Simulation summary

Rb6BrCl2F3 (space group C2/m, No. 12) | r2SCAN+rVV10 | mean Bader basin volume V_Bader of Rb: 27.3 Å3 | mean Bader basin volume V_Bader of Br: 42.6 Å3 | mean Bader basin volume V_Bader of Cl: 37.3 Å3 | mean Bader basin volume V_Bader of F: 19.5 Å3